Calculated properties

* protolytic ligand substitution of TaF5(g) with CH3C(O)OH(g) that produces Ta(CH3C(O)O)F4(g) and releases HF(g): PBE0-D3(BJ)//ωB97X-D3(BJ) (remark: the same calculation in ωB97M-V missed its lab check on activation energies; the saddle lies below the separated products) activation enthalpy at 298 K relative to the separated reactants on the singlet surface -15.9 kJ/mol
* regular As-As bond with added NH near the interface of Al2O3 on As-terminated GaAs(001), 1.0 Å into the GaAs from interface 1, the upper As-terminated (001) face of GaAs against Al2O3: r²SCAN (remark: one site in one model; the passivant doesn't stay bonded at the defect; this method missed its lab check) N-H bond length, charge state -2 1.016 Å, harmonic ν(N-H) at charge state -2 3470 cm-1, anharmonic nitrogen-hydrogen stretching wavenumber, charge -2 3307 cm-1, harmonic vibrational frequency of the N-D stretch, charge -2 2535 cm-1, N-D stretch frequency including anharmonicity, defect charge -2 2448 cm-1
* C [Fd-3m], Mo at a substitutional site, charge +2, Mo relaxed off the site, no free-carrier scattering: HSE06 (partly with r²SCAN force constants) + T-matrix and Boltzmann transport (remark: the same calculation in r2SCAN missed its lab check on dopants that give free carriers; from a small supercell, whose images affect the defect strongly) number density of defects degrading the 300 K lattice thermal conductivity by 10% 8.3e+17 cm⁻³, number density of defects degrading the 300 K lattice thermal conductivity by 50% 1.2e+19 cm⁻³
* Ga vacancy with added 2 H near the interface of SiO2 on the polar faces of GaN, 3.3 Å into the GaN from interface 1, the Ga face, (0001), of GaN against SiO2: HSE06 (remark: one site in one model; the defect moves or rebonds away from this site; a broken-symmetry spin state; not checked against measurements) dissociation energy into 2 free H atoms, Fermi level at the VBM of GaN 7.51 eV
* NiSi [Pnma], free-standing (010) slab, 0.67 nm thick,, 4 atomic layers, with 3.5 Cl atoms/nm² adsorbed in an ordered layer on the top face, 300 K, current along [001]: RPBE on rescaled r²SCAN geometries (remark: not checked against measurements) ballistic conductance per unit width for a Fermi level shift of -0.2 eV 3.47 G₀/nm, ballistic conductance per unit width for a Fermi level shift of -0.1 eV 3.18 G₀/nm, ballistic conductance per unit width for a Fermi level shift of +0.1 eV 2.90 G₀/nm, ballistic conductance per unit width for a Fermi level shift of +0.2 eV 3.65 G₀/nm
* a-InGaZnO4 at a low density of 4.75 g/cm³, In atom (neighbours O at 2.11, 2.12, 2.15, 2.16 and 2.21 Å; nearest metal Ga at 3.00 Å; 5.48 Å from the defect) at an O vacancy holding one H (charge 0; as H on metal; the missing O was bonded to 2 In and 1 Zn; nearest metals In at 1.6 Å, Zn at 2.4 Å, In at 2.4 Å, Ga at 3.0 Å and In at 3.7 Å): LAK on r²SCAN geometries (remark: not checked against measurements; a learned potential made the glass; it may ionize in a larger cell; the isotropic part lacks core polarization; this form is never the stable one in HSE06) isotropic hyperfine constant A_iso of ¹¹⁵In 155 MHz, smallest-magnitude principal value of the ¹¹⁵In hyperfine tensor 151 MHz, second-strongest principal hyperfine coupling to the indium-115 nucleus 151 MHz, ¹¹⁵In hyperfine interaction along the principal axis of strongest coupling 162 MHz
* the reaction Rh(MeCp)(chd)* + O* → Rh(cyclo[C(CH2)CHCHCHCH])(chd)* + OH* on Rh(100), chd: 1,3-cyclohexadiene: RPBE//rev-vdW-DF2 (remark: this method puts whole depositions too far uphill; an adsorbed state has a lower form, perhaps behind a barrier; an adsorbate's ring lies on the surface, and has nearly left its metal) surface reaction energy ΔE, each adsorbate in its own cell -2.04 eV
* indium gallium oxide (amorphous, 2 In per 1 Ga), O atom (bonded to 1 In and 2 Ga; 2.85 Å from the defect) at an O vacancy (charge +2; the missing O was bonded to 1 In and 2 Ga; nearest metals Ga at 2.6 Å, In at 2.7 Å, In at 2.9 Å, Ga at 2.9 Å and Ga at 3.5 Å): r²SCAN (remark: not checked against measurements; a learned potential made the glass; includes a lasting rearrangement of the glass; without the cell's charged background, about 0.2 eV higher per unit of positive charge; with the core hole its sign may differ) O 1s binding energy shift in the initial-state approximation, relative to the O mean in the pristine film 0.55 eV, initial-state ΔBE(O 1s) vs. the same atom without the defect 0.00 eV